{"compound": "PtTe2", "space_group": "#164", "method": "PBEsol", "remark": "doubtful", "density of states within about 0.4 eV of the Fermi level [states/eV per atom]": 0.379}
{"compound": "Pt2Pd2GeSi3", "space_group": "Pm", "system": "Ga substituting for Si (site 2 of 3), 16.7% Ga", "method": "LDA+SOC", "density of states within about 0.4 eV of the Fermi level [states/eV per atom]": 0.257}
{"compound": "PdCoIr2Si8", "space_group": "#65", "system": "Cu-on-Ir substitution, 1 in 4", "method": "r2SCAN", "density of states within about 0.4 eV of the Fermi level [states/eV per atom]": 0.207}
{"compound": "Ag6SbAsO8", "space_group": "P23", "method": "revTPSS", "density of states within about 0.4 eV of the Fermi level [states/eV per atom]": 0.377, "energy of mixing from Ag3AsO4 and Ag3SbO4 in the P-43n structure [meV/atom]": 4.794}
{"compound": "CoPdNi", "space_group": "P-3m1", "method": "PBEsol", "density of states within about 0.4 eV of the Fermi level [states/eV per atom]": 1.293, "spin polarisation near the Fermi level [%]": -64.48, "largest spin moment on one atom [μB]": 1.784}
{"compound": "hcp Li", "space_group": "P63/mmc", "system": "Zn substituting for Li, 1 in 36", "method": "PBE", "density of states within about 0.4 eV of the Fermi level [states/eV per atom]": 0.442}
{"compound": "Ca4InBi", "space_group": "#99", "system": "Sc-on-Ca substitution (next to 1 Bi, 8 Ca and 4 In), 1 in 16", "method": "PBE", "remark": "doubtful", "density of states within about 0.4 eV of the Fermi level [states/eV per atom]": 0.780}
{"compound": "La3Al11", "space_group": "#71", "system": "Hf-on-La substitution (site 1 of 2), 11.1% Hf", "method": "PBEsol", "density of states within about 0.4 eV of the Fermi level [states/eV per atom]": 0.412}
{"compound": "NbSTe", "space_group": "#160", "method": "PBE+D3(BJ)", "remark": "doubtful", "density of states within about 0.4 eV of the Fermi level [states/eV per atom]": 0.758}
{"compound": "Ta5NbC3", "space_group": "#8", "method": "revTPSS", "density of states within about 0.4 eV of the Fermi level [states/eV per atom]": 0.303}
{"compound": "Hf2Se3Te", "space_group": "#156", "system": "As-on-Se substitution (site 3 of 3), 1 in 12", "method": "rSCAN", "density of states within about 0.4 eV of the Fermi level [states/eV per atom]": 0.188}
{"compound": "CoP3 skutterudite", "system": "Te-on-P substitution, 4.17% Te", "method": "PBE", "remark": "doubtful", "density of states within about 0.4 eV of the Fermi level [states/eV per atom]": 0.169}
{"compound": "Ta5NbN3", "space_group": "#8", "system": "S-on-N substitution (site 2 of 2), 1 in 9", "method": "vdW-DF-cx", "density of states within about 0.4 eV of the Fermi level [states/eV per atom]": 0.457}
{"compound": "AuCuSnBi", "space_group": "#156", "system": "Ga-on-Sn substitution, 1 in 9", "method": "PBE", "density of states within about 0.4 eV of the Fermi level [states/eV per atom]": 0.387}
{"compound": "GeSi2C2Sn", "space_group": "P3m1", "system": "neutral Sn vacancy, 24-atom cell", "method": "PBEsol", "density of states within about 0.4 eV of the Fermi level [states/eV per atom]": 0.239}
{"compound": "costibite (CoSbS)", "system": "neutral S on the Sb site, 24-atom cell", "method": "PBEsol", "density of states within about 0.4 eV of the Fermi level [states/eV per atom]": 0.338}
{"compound": "Pb2GeSn", "space_group": "#160", "system": "Sb-on-Ge substitution, 25% Sb", "method": "LDA", "density of states within about 0.4 eV of the Fermi level [states/eV per atom]": 0.275}
{"compound": "CaN2", "space_group": "I4/mmm", "system": "Hf substituting for Ca, 1 in 8", "method": "PBEsol", "density of states within about 0.4 eV of the Fermi level [states/eV per atom]": 0.418}
{"compound": "WMo", "space_group": "Cmmm", "system": "Nb substituting for Mo, 6.25% Nb", "method": "PBEsol", "density of states within about 0.4 eV of the Fermi level [states/eV per atom]": 0.534}
{"compound": "Li3FeN2", "space_group": "#15", "system": "Cu-on-Li substitution (next to 2 Fe, 4 Li and 4 N), 1 in 12", "method": "PBEsol", "density of states within about 0.4 eV of the Fermi level [states/eV per atom]": 0.388, "spin polarisation near the Fermi level [%]": -28.91, "net spin moment of the cell [μB]": 3.293, "largest spin moment on one atom [μB]": 0.877}
{"compound": "Hf6FeGa2", "space_group": "P-62m", "system": "neutral Ga-on-Hf antisite (13-fold site), 27-atom cell", "method": "r2SCAN", "density of states within about 0.4 eV of the Fermi level [states/eV per atom]": 0.842}
{"compound": "Ru2Fe2PdNi3", "space_group": "#99", "system": "Ag-on-Ni substitution (site 2 of 3), 8.33% Ag", "method": "PBE", "density of states within about 0.4 eV of the Fermi level [states/eV per atom]": 1.260, "spin polarisation near the Fermi level [%]": -19.86, "net spin moment of the cell [μB]": 33.16, "largest spin moment on one atom [μB]": 2.874}
{"compound": "SrCuP", "space_group": "#194", "system": "neutral Sr vacancy, 24-atom cell", "method": "PBEsol", "density of states within about 0.4 eV of the Fermi level [states/eV per atom]": 0.214}
{"compound": "V3S4", "space_group": "P63/m", "system": "neutral S vacancy (6-fold site), 28-atom cell", "method": "rev-vdW-DF2", "density of states within about 0.4 eV of the Fermi level [states/eV per atom]": 0.619}
{"compound": "AlB2-type VB2", "space_group": "P6/mmm", "method": "PBE", "density of states within about 0.4 eV of the Fermi level [states/eV per atom]": 0.386}
{"compound": "C14 YOs2", "system": "Sc-on-Y substitution, 25% Sc", "method": "LDA", "density of states within about 0.4 eV of the Fermi level [states/eV per atom]": 0.931}
{"compound": "rock-salt HfN", "space_group": "Fm-3m", "system": "neutral N interstitial, 32-atom cell", "method": "LDA", "density of states within about 0.4 eV of the Fermi level [states/eV per atom]": 0.277}
{"compound": "Zr2Ti3Nb", "space_group": "#187", "method": "optB88-vdW", "density of states within about 0.4 eV of the Fermi level [states/eV per atom]": 1.347}
{"compound": "TiNbCo4", "space_group": "F-43m", "system": "V substituting for Nb, 1 in 4", "method": "PBE", "density of states within about 0.4 eV of the Fermi level [states/eV per atom]": 1.553, "spin polarisation near the Fermi level [%]": -6.11, "largest spin moment on one atom [μB]": 0.828}
{"compound": "Au3Ag", "space_group": "#166", "system": "neutral Au vacancy (site 1 of 4), 32-atom cell", "method": "PBE", "remark": "doubtful", "density of states within about 0.4 eV of the Fermi level [states/eV per atom]": 0.334}
{"compound": "L12 Au3Li", "method": "LDA", "remark": "doubtful", "density of states within about 0.4 eV of the Fermi level [states/eV per atom]": 0.246}
{"compound": "WSiC2", "space_group": "#160", "system": "B-on-Si substitution, 1 in 7", "method": "PBEsol", "density of states within about 0.4 eV of the Fermi level [states/eV per atom]": 0.362}